Calculated properties

GGA-PBEsol predicts that copper cadmium manganese chloride (Cu2CdMnCl6) in R3 has a net moment of 0.50 μB per atom.
PBE+U predicts that lutetium nickel fluoride (LuNi2F8) in I-42m has a net moment of 0.46 μB per atom.